First-principles data

PdSe in P4_2/m, +3% biaxial strain in the (001) plane / PET-OMAD-S (machine-learned potential) / E_strain 12.78 meV per atom / mean in-plane stress σ∥ (positive = tensile) 3.357 GPa
spinel Fe2MgO4, on the lattice of MnFe2O4 / DFT (PBE) / N(E) within ~0.4 eV of EF 0.643 states/eV per atom / spin polarisation of the electronic states near the Fermi level 0.11 % / max. atomic spin moment ms 3.861 μ_B; vs experimental value: Fe2MgO4 (spinel, Fd-3m): ordered moment = 3.89 μB (for Fe, Fe3+ on tetrahedral A site, 14 mol% Mg on A sites, neutron diffraction)
WNbTa2C4 in R3m, +1.5% shear strain between [1-100] and [11-20] / DFT (r2SCAN) / N(E) within ~0.2 eV of EF 0.332 states/eV per atom
K2SbNbO6 in Fm-3m / MACE-MPA-0 (machine-learned potential) / longitudinal wave velocity of the polycrystalline aggregate 7.724 km/s / transverse wave speed cT in a polycrystalline solid 4.698 km/s / Debye temperature derived from elastic moduli 655.4 K